Q: What does r2SCAN give for MnV2O7 (space group C2)?
A: The volume is 12.4 Å³ per atom.